Calculations on the gas-phase oxidative addition NbCp(CO)3 + H2O → NbHCp(OH)(CO)3 with ωB97X-D3(BJ) yield a Hirshfeld charge at the Nb center of the product of 0.41 e.